Simulation summary

Calculations on fluorine at the Σ3 (111)[11̄0] symmetric tilt grain boundary in fcc iridium (0.77 nm² per solute atom) with r²SCAN (remark: not checked against measurements) yield a free-surface segregation energy from a substitutional site in bulk Ir (negative if bound) (solute at its most stable site on either fracture surface) of -4.34 eV.